First-principles data

Ru (ruthenium metal), N hopping between interstitial positions, path: the lowest for long-range travel along one line / GGA-PBEsol (remark: a rival form or path lies close; this method missed its lab check) / migration volume (positive if pressure raises the barrier) 2.2 Å³ / slope of the migration barrier with tensile biaxial strain in the (001) plane -244 meV/% / slope of the migration barrier with tensile strain under uniaxial stress along [100] -90 meV/%
reaction HCl* → Cl* + H* on Si-terminated CoSi2(111) precovered with 8.1 Cl per nm², 1.12 nm² cell / rev-vdW-DF2 (remark: not checked against measurements; the surface itself rearranges) / reaction energy (each species adsorbed separately) 0.49 eV
native-oxide model for ruthenium consisting of a disordered RuO₂ layer on Ru(0001) with 3.8 OH per square nanometre, reaction O-H* + RuO4 → O* and (RuO4·H)*, 1.57 nm² cell / RPBE//r²SCAN+rVV10 (remark: r2SCAN+rVV10 missed its lab check on barriers; its electronic state is in doubt; one patch of a glass that a learned potential made; other bonds change too) / transition-state energy (relative to the separated reactants) 1.59 eV
MoOBr₄(ads) → MoBr₄(ads) + O(ads) on Si-terminated Mo₃Si(110) / optB88-vdW//rev-vdW-DF2 (remark: this method puts whole depositions too far uphill) / reaction energy (each species adsorbed separately) -0.24 eV
gas-phase dissociative attachment (e + IrF₂(OH) → OH⁻ + IrF₂) / ωB97M-V//ωB97X-D3(BJ) (remark: not checked against measurements) / thermochemical threshold energy at 0 K 0.73 eV
coherently strained Al₀.₂₅Ga₀.₇₅N on GaN(0001), interface 1, the Ga face, (0001), of GaN against Al0.25Ga0.75N / HISS (remark: the alloy is an ordered stand-in; not checked against measurements) / conduction band offset (CBM of Al0.25Ga0.75N less that of GaN) 0.30 eV
amorphous In-Ga-Zn oxide (In:Ga:Zn = 2:1:1), O atom (neighbours Ga at 1.92 Å (which has 4 O), Zn at 2.00 Å (4 O), In at 2.14 Å (4 O), Zn at 2.24 Å (5 O); 2.98 Å from the defect) at an O vacancy (charge +1; the missing O was bonded to 3 In and 1 Zn; nearest metals In at 1.9 Å, Zn at 2.2 Å, In at 2.3 Å, In at 2.4 Å and Ga at 3.3 Å) / HSE06 on r²SCAN geometries (remark: a learned potential made the glass; this form is never the stable one in HSE06) / net s spin on the atom (in its PAW sphere) 0.006 electrons / net p spin on the atom (in its PAW sphere) 0.075 electrons
Si3≡C• dangling bond near the Al₂O₃/4H-SiC(0001) interface, 1.1 Å into the 4H-SiC from interface 2, the C face, (000-1), of 4H-SiC against Al2O3 / HSE06 (remark: one site in one model) / net spin moment (charge state 0) 1 μB / length of the C atom's shortest bond, to Si (charge state 0) 1.845 Å / intrinsic atomic orbital (IAO) charge of the C atom (charge state 0) -0.82 e / largest Hirshfeld spin of one atom, on C (charge state 0) 0.58 μB